DFT results

HSE06 gives CaIn(BO$_{3}$)$_{2}$ (space group R-3) a max abs(m) in O atomic spheres of 0.12 Bohr magnetons.